Formula	Space group	Case	Functional	Remark	V/N [Å³ per atom]
Hf2WMoN4	C2/m, no. 12	P = 3 GPa	r²SCAN	-	10.8
CdCo3O4	Pm	-	GGA-PBEsol	not the ground state	11.9
SrPbTi2O6	I-42m, no. 121	-	r²SCAN	-	12.1
CuCo2O4	Fd-3m	-	PET-OMat-S (machine-learned potential)	-	9.5